DFT results

When a 2D form of In5GaSe6 [Cm] (1 layer) is calculated with PBE+D3(BJ), the cleavage energy is 0.30 J/m².

We ran r²SCAN on a (100) film of TiGa3 (about 8 Å thick, with Ge for the outermost Ga) and found that its density of states within about 0.2 eV of the Fermi energy is 0.443 states/eV per atom.

We ran RPBE on the CuPt-ordered InSb0.5As0.5 (11-20) surface [R3m] (4.5 Å film) (remark: doubtful: it includes the strain energy of another functional's geometry) and found that its specific surface energy is 0.24 J/m².

We ran optB88-vdW on the LiC (1 0 0) surface [Immm] (5.4 Å film) and found that its computed VBM–CBM gap is 3.48 eV.

We ran r²SCAN on a B dopant on a C site (next to 3 Ti and 3 Zr) in ZrTi2C3 [P-3m1] (1 in 12) and found that its density of states within about 0.4 eV of the Fermi energy is 0.173 states/eV per atom.

We ran PBE+D3 on the neutral Al vacancy (6-fold site) in theta-Al2O3 (30-atom cell, Al-rich) (remark: doubtful: it includes the strain energy of another functional's geometry) and found that its formation enthalpy is 12.35 eV.

When a 2D form of Mg2H2O3 [P-3m1] (2 layers) is calculated with HSE06@PBE, the computed minimum direct band gap is 4.310 eV.

When a (101) thin film of ZnGa2S4 (about 9 Å thick (on the ordered crystal's own axes), with O for the outermost S) is calculated with HSE06@PBE, the IP is 7.56 eV.

When the (11-20) surface of MgCdZnTe3 [P3m1] (9.1 Å film) is calculated with PBE, the specific surface energy is 0.22 J/m².

When IrCo2 [Immm] is calculated with revPBE (remark: doubtful: it includes the strain energy of another functional's geometry), the ΔH_f is 0.11 eV per atom.

When a neutral Co-on-Ni antisite in IrCo2NiAl4 [Pmm2] (32-atom cell, from the pure elements) is calculated with PBEsol, the formation enthalpy is 0.07 eV.

When the HT-clinoenstatite MgSiO3 (0 0 1) surface (7.4 Å film) is calculated with PBE, the IP is 5.85 eV.

We ran LAK on the neutral Zn vacancy in ZnSnN2 [R3m] (28-atom cell) and found that its cell spin magnetic moment is 2.074 μ_B and its maximum local spin moment is 0.405 μ_B.

When In3Al3P3Sb2As [P31m] is calculated with PBE, the bulk modulus is 55 GPa.

We ran PBEsol on ordered Ge0.5Sn1.5SiN4 [Pm] and found that its total (electronic + ionic) dielectric constant is 11.9.

We ran PBE on the NbMoN2 (11-20) surface [P-6m2] (5.8 Å film) and found that its density of states within about 0.2 eV of the Fermi energy is 0.552 states/eV per atom.